Task: estimate the transition-state theory on HSE06-D3(BJ)//r2SCAN+rVV10 result for the reaction O-H* + HBpin → O-B(pin)* + H2 (HBpin = pinacolborane) on OH-terminated amorphous SiO2 (4.1 OH nm⁻²) (lateral cell area 1.45 nm², under 10 Pa of gas) (remark: r2SCAN+rVV10 missed its lab check on sticking probabilities; one patch of a glass that a learned potential made; the slab has a lower form).
Answer: Arrhenius activation energy for reaction from the adsorbed state (250 °C) 1.23 eV, log k (base 10, k in s⁻¹) for the surface reaction from the adsorbed state at 250 °C -0.6, log10 of the backward rate constant (s⁻¹) at 250 °C -2.4 and log10 of the reaction probability per surface collision at 250 °C -8.6